DFT results

We ran r2SCAN+rVV10 on NbHfSe4 (space group C2/m) and found that its electronic density of states N(E_F) with SO coupling is 0.40 per eV per atom.

We ran r2SCAN+rVV10 on ZnMnIn4Se8 (space group P-4) and found that its absolute value of the nuclear quadrupole coupling constant of manganese is 4.33 MHz and its frequency of the uppermost Mn NQR line is 1.30 MHz.